crystal; case; theory; remark; result
a-In-Ga-O (cation ratio In:Ga = 3:1); "O atom (bonded to 4 In; 2.86 Å from the defect) at an O vacancy holding one H (charge -1; as H on metal; the missing O was bonded to 2 In and 2 Ga; nearest metals Ga at 2.0 Å, In at 2.2 Å, In at 2.4 Å, Ga at 2.5 Å and Ga at 3.3 Å)"; r²SCAN; "such values missed their lab check; a learned potential made the glass; it may ionize in a larger cell; metals trap two of the electrons, and in HSE06 such forms are almost never as stable as charge +1; includes a lasting rearrangement of the glass; the sign means little, as η is near 1"; "¹⁷O quadrupolar coupling constant C_Q -0.94 MHz; quadrupolar asymmetry parameter ηQ 0.95"
low-density non-crystalline InGaZnO4 (mass density 5.53 g/cm³); O atom (bonded to 1 Ga and 3 Zn at 1.87 to 2.07 Å), defect-free quenched configuration #7; LAK on r2SCAN geometries; "such values missed their lab check; a learned potential made the glass"; ¹⁷O quadrupolar coupling constant C_Q -2.79 MHz
amorphous In-Ga-Zn oxide (In:Ga:Zn = 2:1:1); O atom (bonded to 3 In at 2.08 to 2.14 Å), defect-free, quenched sample 1; HSE06 on r2SCAN geometries; "such values missed their lab check; a learned potential made the glass"; ¹⁷O quadrupolar coupling constant C_Q 5.73 MHz
a-In-Zn-O (cation ratio In:Zn = 2:1); "O atom (bonded to 4 In; 3.49 Å from the defect) at an O vacancy holding two H (charge +2; as one H on metal and a hydroxyl; the missing O was bonded to 4 In; nearest metals In at 2.1 Å, In at 2.2 Å, In at 2.7 Å, In at 3.1 Å and In at 3.5 Å)"; HSE06 on r2SCAN geometries; "such values missed their lab check; a learned potential made the glass"; ¹⁷O quadrupolar coupling constant C_Q -2.35 MHz
amorphous In-Ga-Zn oxide (In:Ga:Zn = 1:3:6); "O atom (bonded to 2 Ga and 1 Zn; 3.31 Å from the defect) at an O vacancy (charge +2; the missing O was bonded to 1 Ga and 3 Zn; nearest metals Zn at 2.0 Å, Zn at 2.5 Å, Zn at 2.7 Å, Ga at 2.8 Å and Ga at 3.1 Å)"; LAK on r2SCAN geometries; "such values missed their lab check; a learned potential made the glass; includes a lasting rearrangement of the glass; the sign means little, as η is near 1"; ¹⁷O quadrupolar coupling constant C_Q -5.46 MHz
a-In-Ga-O (cation ratio In:Ga = 1:1); O atom (bonded to 3 In and 1 Ga at 1.91 to 2.34 Å), defect-free quenched configuration #3; LAK on r2SCAN geometries; "such values missed their lab check; a learned potential made the glass"; ¹⁷O quadrupolar coupling constant C_Q -1.92 MHz
amorphous Ga-Zn oxide (Ga:Zn = 5:1); "O atom (bonded to 3 Ga; 3.07 Å from the defect) at interstitial H (charge -1; as H on metal; nearest metals Ga at 1.5 Å, Ga at 2.0 Å, Ga at 3.2 Å, Zn at 3.3 Å and Ga at 3.6 Å)"; r²SCAN; "such values missed their lab check; a learned potential made the glass; usually not the lowest form at this charge; includes a lasting rearrangement of the glass"; "¹⁷O quadrupolar coupling constant C_Q 4.22 MHz; quadrupolar asymmetry parameter ηQ 0.59"
amorphous indium gallium zinc oxide with an atomic ratio of In:Ga:Zn = 5:1:6; O atom (bonded to 1 In, 1 Ga and 1 Zn at 1.83 to 2.04 Å), defect-free quenched configuration #1; LAK on r2SCAN geometries; "such values missed their lab check; a learned potential made the glass"; ¹⁷O quadrupolar coupling constant C_Q 5.06 MHz
amorphous indium gallium zinc oxide with an atomic ratio of In:Ga:Zn = 3:1:1; "O atom (bonded to 3 In and 1 Zn; 3.74 Å from the defect) at interstitial H (charge +1; as a hydroxyl; nearest metals In at 2.5 Å, Zn at 2.6 Å, In at 2.8 Å, In at 2.8 Å and Zn at 2.8 Å)"; r²SCAN; "such values missed their lab check; a learned potential made the glass; includes a lasting rearrangement of the glass"; "¹⁷O quadrupolar coupling constant C_Q -2.16 MHz; quadrupolar asymmetry parameter ηQ 0.67"
amorphous indium gallium zinc oxide with an atomic ratio of In:Ga:Zn = 5:1:3; O atom (bonded to 2 In and 1 Ga at 1.84 to 2.11 Å), defect-free quenched configuration #4; r2SCAN with semicore states; "such values missed their lab check; a learned potential made the glass"; ¹⁷O quadrupolar coupling constant C_Q 4.47 MHz
amorphous indium gallium zinc oxide with an atomic ratio of In:Ga:Zn = 1:2:1; O atom (bonded to 2 In, 1 Ga and 1 Zn at 1.92 to 2.22 Å), defect-free quenched configuration #3; HSE06 on r2SCAN geometries; "such values missed their lab check; a learned potential made the glass"; ¹⁷O quadrupolar coupling constant C_Q 1.39 MHz
amorphous indium gallium zinc oxide with an atomic ratio of In:Ga:Zn = 2:1:3; "O atom (bonded to 1 In, 1 Ga and 2 Zn; 3.90 Å from the defect) at interstitial H (charge -1; as a hydroxyl; nearest metals Zn at 2.4 Å, Zn at 2.5 Å, In at 2.6 Å, In at 2.6 Å and In at 2.7 Å)"; r²SCAN; "such values missed their lab check; a learned potential made the glass; metals trap two of the electrons, and in HSE06 such forms are almost never as stable as charge +1; includes a lasting rearrangement of the glass"; "¹⁷O quadrupolar coupling constant C_Q 2.11 MHz; quadrupolar asymmetry parameter ηQ 0.73"
a-In-Ga-O (cation ratio In:Ga = 1:2); "O atom (bonded to 1 In and 2 Ga; to 2 In and 2 Ga without the defect; 1.80 Å from the defect) at an O vacancy (charge +2; the missing O was bonded to 1 In and 2 Ga; nearest metals Ga at 2.1 Å, In at 2.1 Å, Ga at 2.2 Å, Ga at 2.6 Å and Ga at 3.4 Å)"; r²SCAN; "such values missed their lab check; a learned potential made the glass; includes a lasting rearrangement of the glass"; "¹⁷O quadrupolar coupling constant C_Q 4.52 MHz; quadrupolar asymmetry parameter ηQ 0.15"
a-In-Zn-O (cation ratio In:Zn = 1:2); "O atom (bonded to 1 In and 3 Zn; 2.64 Å from the defect) (the higher in coupling of 2 such) at an O vacancy holding one H (charge -1; as H on metal; the missing O was bonded to 2 In and 2 Zn; nearest metals Zn at 1.9 Å, Zn at 2.0 Å, In at 2.2 Å, In at 2.4 Å and Zn at 3.3 Å)"; HSE06 on r2SCAN geometries; "such values missed their lab check; a learned potential made the glass; it may ionize in a larger cell; metals trap two of the electrons, and in HSE06 such forms are almost never as stable as charge +1"; ¹⁷O quadrupolar coupling constant C_Q 2.70 MHz
amorphous indium gallium zinc oxide with an atomic ratio of In:Ga:Zn = 1:3:2; "O atom (bonded to 3 Ga; to 1 In and 2 Ga without the defect; 3.34 Å from the defect) at an O vacancy (charge 0; the missing O was bonded to 3 In and 1 Ga; nearest metals Ga at 1.7 Å, In at 2.2 Å, In at 2.5 Å, In at 2.6 Å and Zn at 3.1 Å)"; r²SCAN; "such values missed their lab check; a learned potential made the glass"; "¹⁷O quadrupolar coupling constant C_Q -3.20 MHz; quadrupolar asymmetry parameter ηQ 0.79"
amorphous In-Ga-Zn oxide (In:Ga:Zn = 2:1:2); O atom (bonded to 2 In, 1 Ga and 1 Zn at 1.91 to 2.25 Å), defect-free, quenched sample 3; LAK on r2SCAN geometries; "such values missed their lab check; a learned potential made the glass"; ¹⁷O quadrupolar coupling constant C_Q 1.85 MHz
amorphous In-Ga oxide (In:Ga = 1:5); O atom (bonded to 3 Ga at 1.80 to 1.94 Å), defect-free, quenched sample 2; HSE06 on r2SCAN geometries; "such values missed their lab check; a learned potential made the glass"; ¹⁷O quadrupolar coupling constant C_Q 5.16 MHz
amorphous indium gallium zinc oxide with an atomic ratio of In:Ga:Zn = 3:1:2; "O atom (bonded to 2 In and 1 Zn; 3.42 Å from the defect) at interstitial H (charge +1; as a hydroxyl; nearest metals In at 2.5 Å, Zn at 2.5 Å, Zn at 2.5 Å, Ga at 2.7 Å and Ga at 3.0 Å)"; HSE06 on r2SCAN geometries; "such values missed their lab check; a learned potential made the glass"; ¹⁷O quadrupolar coupling constant C_Q 6.31 MHz
amorphous In-Zn oxide (In:Zn = 1:3); "O atom (bonded to 1 In and 3 Zn; to 1 In and 2 Zn without the defect; 3.33 Å from the defect) at interstitial H (charge -1; as a hydroxyl; nearest metals Zn at 2.3 Å, Zn at 2.3 Å, Zn at 2.4 Å, Zn at 2.5 Å and Zn at 2.7 Å)"; r²SCAN; "such values missed their lab check; a learned potential made the glass; it may ionize in a larger cell; metals trap two of the electrons, and in HSE06 such forms are almost never as stable as charge +1; includes a lasting rearrangement of the glass"; "¹⁷O quadrupolar coupling constant C_Q -3.14 MHz; quadrupolar asymmetry parameter ηQ 0.27"
amorphous indium gallium zinc oxide with an atomic ratio of In:Ga:Zn = 1:1:2; "O atom (bonded to 1 In and 2 Zn; 3.68 Å from the defect) at an O vacancy (charge 0; the missing O was bonded to 1 Ga and 2 Zn; nearest metals Ga at 1.5 Å, Zn at 1.6 Å, Zn at 2.0 Å, Zn at 3.5 Å and Zn at 3.6 Å)"; LAK on r2SCAN geometries; "such values missed their lab check; a learned potential made the glass"; ¹⁷O quadrupolar coupling constant C_Q 2.28 MHz
a-Ga-Zn-O (cation ratio Ga:Zn = 1:2); "O atom (bonded to 1 Ga and 3 Zn; 2.88 Å from the defect) at an O vacancy holding one H (charge +1; as H on metal; the missing O was bonded to 2 Ga and 1 Zn; nearest metals Ga at 1.8 Å, Zn at 1.9 Å, Zn at 2.5 Å, Ga at 3.2 Å and Zn at 3.6 Å)"; r²SCAN; "such values missed their lab check; a learned potential made the glass; includes a lasting rearrangement of the glass"; "¹⁷O quadrupolar coupling constant C_Q 3.56 MHz; quadrupolar asymmetry parameter ηQ 0.14"
amorphous In-Ga-Zn oxide (In:Ga:Zn = 3:2:1); "O atom (bonded to 2 In and 1 Ga; 3.06 Å from the defect) at interstitial H (charge -1; as a hydroxyl; nearest metals Zn at 2.6 Å, Ga at 2.6 Å, In at 2.8 Å, Ga at 2.9 Å and Zn at 3.3 Å)"; LAK on r2SCAN geometries; "such values missed their lab check; a learned potential made the glass; metals trap two of the electrons, and in HSE06 such forms are almost never as stable as charge +1; includes a lasting rearrangement of the glass"; ¹⁷O quadrupolar coupling constant C_Q 4.94 MHz
amorphous indium gallium zinc oxide with an atomic ratio of In:Ga:Zn = 4:1:1; "O atom (bonded to 3 In; 2.53 Å from the defect) at interstitial H (charge -1; as H on metal; nearest metals In at 1.9 Å, In at 2.2 Å, In at 2.5 Å, In at 2.6 Å and Zn at 3.2 Å)"; HSE06 on r2SCAN geometries; "such values missed their lab check; a learned potential made the glass; usually not the lowest form at this charge; includes a lasting rearrangement of the glass"; ¹⁷O quadrupolar coupling constant C_Q 4.75 MHz
a-Ga-Zn-O (cation ratio Ga:Zn = 1:5); "O atom (bonded to 1 Ga and 3 Zn; 3.69 Å from the defect) at an O vacancy holding one H (charge +1; as H on metal; the missing O was bonded to 4 Zn; nearest metals Zn at 1.8 Å, Zn at 1.9 Å, Zn at 1.9 Å, Zn at 2.7 Å and Ga at 3.8 Å)"; HSE06 on r2SCAN geometries; "such values missed their lab check; a learned potential made the glass"; ¹⁷O quadrupolar coupling constant C_Q -2.60 MHz